DFT results

compound  case  method  result
H in-diffusion saddle point at the (111)-oriented Ir surface  the most weakly bound atom of an adsorbed layer of 10.3 H atoms/nm² (6 per cell), with the others left on the surface, between its most stable site up to 2.15 Å deep and that 2.15 to 4.3 Å deep  rev-vdW-DF2  height of the hydrogen atom over the uppermost atoms of the pristine surface -2.17 Å; shortest H–Ir distance 1.70 Å; distance between H and its nearest H neighbour in the adsorbed layer 3.83 Å; Bader net atomic charge Q(H) -0.12 e
H in-diffusion saddle point at the (0001)-oriented Ru surface  H areal density 1.7 nm⁻², path endpoints: lowest-energy sites on the surface and up to 2.15 Å below it  rev-vdW-DF2  height of the hydrogen atom over the uppermost atoms of the pristine surface -0.39 Å; shortest H–Ru distance 1.74 Å; Bader net atomic charge Q(H) -0.20 e